Simulation summary

compound  symmetry  case  method  remark  top zone-centre optical mode [cm-1]
Nb₈Ag  #139  biaxially strained by +1% in the (001) plane  PET-OMat-S (machine-learned potential)  without LO-TO splitting  205
SnZrCl₆  #148  -  r²SCAN+D3(BJ)  without LO-TO splitting  327
LiYSn2  I4/mmm  -  DFT (r2SCAN)  without LO-TO splitting  265
Hg₃ZnS₂Te₂  #25  (001) plane strained biaxially by +2.4%, remaining dimensions unchanged  DFT (PBEsol)  without LO-TO splitting  234
TiNb₂Ga  #123  -  PET-OMat-S (machine-learned potential)  without LO-TO splitting  266
BaGaAlSe₄  #125  biaxially strained by +1.5% in the (001) plane  optPBE-vdW  without LO-TO splitting  375
BaPbSe₂  #194  -  DFT (r2SCAN)  without LO-TO splitting  170
Ba₄GeP  #123  -  hybrid DFT (HSE06)  without LO-TO splitting  184
MoPt  #123  -  DFT (PBEsol)  without LO-TO splitting  190
Au₂AgNiIn₂  #5  biaxially strained by +1% in the (010) plane  PET-OMat-S (machine-learned potential)  without LO-TO splitting  202
LaLu₃O₆  #31  biaxially strained by +1% in the (100) plane  DFT (PBEsol)  without LO-TO splitting  582
GeSi₅  #156  under 1.5 GPa  DFT (PBEsol)  without LO-TO splitting  506